Computed values

At the PBEsol level, Pd3NiSi8 (space group #221) shows a calculated energy gap of 0.00 eV.

At the PET-OMat-S (machine-learned potential) level, NbHf2Sb (space group #123) shows a formation enthalpy of -0.32 eV/atom.

At the optB88-vdW level, Mo2WTa3 (space group #123) shows a DOS within ~0.2 eV of E_F of 0.688 states/eV per atom.

At the TPSS level, Sr2AlIn3 (space group Cm) shows a DOS within ~0.2 eV of E_F of 0.361 states/eV per atom.

At the PET-OMAD-S (machine-learned potential) level, MgSnPbTe3 (space group Imm2) shows a formation enthalpy of -0.48 eV/atom.

According to HSE06, WVZr4N6 (space group #12) (remark: not the ground state) has a formation enthalpy of -1.46 eV/atom.

At the PBEsol level, PbIn4 (space group #12) shows an average volume per atom of 26.6 Å^3/atom.

At the PBEsol level, SnPtZn (space group #216) shows an average volume per atom of 19.3 Å^3/atom.

According to optB88-vdW, PtZrS3Se (space group #8) has an average volume per atom of 22.3 Å^3/atom.

According to rVV10, Ga2SeS (space group R3m) (-0.5% uniaxial strain along [1-100]) has a lowest optical phonon frequency at Γ (imaginary shown as negative) of 20.80 cm-1.

At the OFR2 level, Al3In4As2P5 (space group #160) shows a harmonic mean of the directional hole effective masses of 0.229 m0.

According to HSE06, VP2 (space group C2/m) has an average volume per atom of 13.2 Å^3/atom.